Simulation summary

Ti2FeRu in #225 was studied in r2SCAN, where its volume-specific absorption cross-section σ_abs/V of a small sphere in H₂O (400–700 nm) equals 6.6 μm²/μm³ and its volume-specific absorption cross-section σ_abs/V of a small sphere in H₂O (700–1350 nm) equals 2.3 μm²/μm³.
Within r²SCAN+rVV10, C6H4CuN6O2 in P21/m is found to have a closest C–H contact distance of 1.08 Å, a closest C–O contact distance of 1.24 Å, a shortest N–N distance of 1.31 Å, a closest C–N contact distance of 1.33 Å and a closest Cu–O contact distance of 1.96 Å.
Within HSE06, Fr2KSbBr6 in Fm-3m is found to have a computed band gap Eg of 3.6 eV.
Within r2SCAN, ScIrAl in Pnma is found to have a DOS at EF of 0.54 per eV per atom.
Within r²SCAN+rVV10, Rb3TlSb2 in #72 is found to have a closest Tl–Sb contact distance of 2.99 Å and a closest Rb–Sb contact distance of 3.62 Å.
TiNb6Pt in #38 was studied in r2SCAN, where its shear modulus equals 54.5 GPa, its modulus of elasticity equals 149 GPa, its Poisson coefficient equals 0.36, its crystal density equals 9.62 g/cc, its bulk modulus B equals 183 GPa and its AU equals 0.32.
Within r2SCAN, ScRuSi2 in #62 is found to have a shear modulus of 80.1 GPa, a modulus of elasticity of 201 GPa, a Poisson coefficient of 0.26, a crystal density of 5.44 g/cc, a bulk modulus B of 137 GPa and an AU of 0.21.
Sr2Mn2O5 in #46 was studied in r²SCAN+U, where its electron effective mass m* equals 1.60 m_0.
Within r2SCAN, Y2Pd4CuSb3 in P-4m2 is found to have a DOS at the Fermi level (SOC included) of 0.46 per eV per atom.
Ba3Y2UO9 in #164 was studied in HSE06, where its computed band gap Eg equals 3.6 eV.
Within r2SCAN, Cd2ClF3 in #63 is found to have a computed smallest direct gap of 3.53 eV.
C26H12N4S2 in P-1 was studied in r²SCAN+rVV10 shifted to the HSE06 gap, where its direct absorption edge (α = 10 μm⁻¹) equals 1.61 eV and its ideal PCE at 0.5 μm absorber thickness (direct transitions only) equals 26.6 %.
Within r2SCAN, ScPd2In7 in #139 is found to have a cell volume per atom of 22 Å³/atom.
Within r2SCAN, LuCoSi in #62 is found to have an E_f of -0.7 eV atom⁻¹.
Within r2SCAN, TlPdTeO6 in #163 is found to have an unscreened Drude ħω_p of 2.07 eV, a minimum unscreened plasma energy over polarizations of 1.98 eV, a first (lowest) plasmon energy of 20.46 eV, a solar-weighted absorptance of an optically thick sample of 74 %, a luminous transmittance of a 10 nm thick film of 72 % and a spectral width of the hyperbolic regime of 0.00 eV.
NaBa4Sb3O12 in Im-3m was studied in r2SCAN, where its average net Bader charge per Na atom equals 0.88 e, its average net Bader charge per Ba atom equals 1.60 e, its average net Bader charge per Sb atom equals 2.99 e and its average net Bader charge per O atom equals -1.35 e.